compound  space group  system  method  remark  result
LaYBiSe  Cm  -  rVV10  -  density of states within about 0.4 eV of the Fermi energy 0.473 states/eV per atom
BaScAs  P4/nmm  -  HISS  -  density of states within about 0.4 eV of the Fermi energy 0.465 states/eV per atom
Ti8NbVCo2  I4/mmm  +2% biaxial strain in the (001) plane  DFT-r2SCAN  -  density of states within about 0.4 eV of the Fermi energy 1.494 states/eV per atom
Zr₈Fe₃Ni  P422  -  optB88-vdW  -  density of states within about 0.4 eV of the Fermi energy 1.142 states/eV per atom
NiAs-type AlP  P63/mmc  -  DFT (LDA)  -  density of states within about 0.4 eV of the Fermi energy 0.201 states/eV per atom
W2ZnSe4  Fd-3m  -  TPSS  -  density of states within about 0.4 eV of the Fermi energy 0.908 states/eV per atom
SrCa₂In₃Bi₆  C2/m  -  DFT-HSE06  -  density of states within about 0.4 eV of the Fermi energy 0.393 states/eV per atom; ΔE_mix vs. P4/mmm SrInBi₂ and P4/mmm CaInBi₂ 0.487 meV per atom
MgCuCd₂Se₄  I4̄2m  -  BEEF-vdW  -  density of states within about 0.4 eV of the Fermi energy 0.654 states/eV per atom
Hf₂Zr₂Co₄ZnCd  C2  -  rev-vdW-DF2  -  density of states within about 0.4 eV of the Fermi energy 0.890 states/eV per atom
NbO₂  Pa3̄  -  MS-PBEl  -  density of states within about 0.4 eV of the Fermi energy 0.779 states/eV per atom
Ca₆MgCd₃Ga₂  I4mm  -  LAK  -  density of states within about 0.4 eV of the Fermi energy 0.540 states/eV per atom
W₂IrCu  Fmmm  -  DFT-PBEsol  -  density of states within about 0.4 eV of the Fermi energy 0.916 states/eV per atom
Y2ZnGa  Immm  -  DFT-PBEsol  -  density of states within about 0.4 eV of the Fermi energy 0.647 states/eV per atom; maximum zone-centre phonon frequency ω_max of the modelled cell 191.6 cm^-1
CrAu₅  Pmmm  -  MS0  -  density of states within about 0.4 eV of the Fermi energy 0.366 states/eV per atom; largest local spin magnetic moment μ_spin 3.771 Bohr magnetons
RhPdNi₂Ge₂  P4mm  -  DFT (LDA)  -  density of states within about 0.4 eV of the Fermi energy 0.444 states/eV per atom
Pb₅Si₃  Amm2  -  N12  -  density of states within about 0.4 eV of the Fermi energy 0.442 states/eV per atom
Sc2HfC2  Immm  -  DFT (LDA)  -  density of states within about 0.4 eV of the Fermi energy 0.460 states/eV per atom
AuAg₂Sn  C2/m  -  DFT-HSE06  -  density of states within about 0.4 eV of the Fermi energy 0.268 states/eV per atom
monoclinic Nb₆C₅  -  -  WC  -  density of states within about 0.4 eV of the Fermi energy 0.359 states/eV per atom
SrPtGe3  Fmm2  -  AM05  -  density of states within about 0.4 eV of the Fermi energy 0.318 states/eV per atom
NbW3O8  R3m  -  rVV10  -  density of states within about 0.4 eV of the Fermi energy 0.136 states/eV per atom; Hill-averaged shear modulus GH 60.77 GPa; isotropic Young's modulus in the Voigt–Reuss–Hill (VRH) scheme 153.6 GPa; single-crystal elastic constant C11 494.0 GPa; single-crystal elastic constant C12 160.7 GPa; single-crystal elastic constant C13 13.87 GPa
Y₂CuLiC  P4/mmm  -  DFT-PBEsol  -  density of states within about 0.4 eV of the Fermi energy 0.805 states/eV per atom; maximum zone-centre phonon frequency ω_max of the modelled cell 689.1 cm^-1
Sr₂MnO₃  Immm  -  GAM  -  density of states within about 0.4 eV of the Fermi energy 0.127 states/eV per atom; spin polarization near the Fermi level -6.56 %; largest local spin magnetic moment μ_spin 3.798 Bohr magnetons
Ta5Co  P2/m  -  DFT-PBEsol  doubtful: it relaxed to a cell whose proportions differ from the given one's by over 8%  density of states within about 0.4 eV of the Fermi energy 0.822 states/eV per atom; spin polarization near the Fermi level 2.13 %; maximum zone-centre phonon frequency ω_max of the modelled cell 196.6 cm^-1; largest local spin magnetic moment μ_spin 0.683 Bohr magnetons
Na2Ba  P63/mmc  -  DFT (LDA)  -  density of states within about 0.4 eV of the Fermi energy 0.783 states/eV per atom
SrZnIn  C2/m  -  DFT-PBEsol  -  density of states within about 0.4 eV of the Fermi energy 0.514 states/eV per atom; maximum zone-centre phonon frequency ω_max of the modelled cell 163.0 cm^-1
AlCd  P3̄m1  4/4 superlattice  MS0  -  density of states within about 0.4 eV of the Fermi energy 0.362 states/eV per atom
NbAu₂  P6/mmm  -  BEEF-vdW  -  density of states within about 0.4 eV of the Fermi energy 0.410 states/eV per atom
Ti₄S₃Se₃Te₂  P3m1  -  r2SCAN+rVV10  -  density of states within about 0.4 eV of the Fermi energy 0.413 states/eV per atom; Hill-averaged shear modulus GH 19.79 GPa; isotropic Young's modulus in the Voigt–Reuss–Hill (VRH) scheme 49.83 GPa; single-crystal elastic constant C11 110.2 GPa; single-crystal elastic constant C12 27.25 GPa; single-crystal elastic constant C13 10.78 GPa
CdGe₂  R3̄m  -  HSEsol+SOC  -  density of states within about 0.4 eV of the Fermi energy 0.255 states/eV per atom
paramontroseite VO₂  -  (010) plane strained biaxially by -2.4%  r2SCAN+rVV10  -  density of states within about 0.4 eV of the Fermi energy 0.400 states/eV per atom; spin polarization near the Fermi level 99.85 %; largest local spin magnetic moment μ_spin 0.898 Bohr magnetons; strain energy per atom 7.334 meV per atom; mean in-plane normal stress in the tension-positive convention -5.115 GPa
Cu2HgGeTe3Se  Cm  -  EV93  -  density of states within about 0.4 eV of the Fermi energy 0.130 states/eV per atom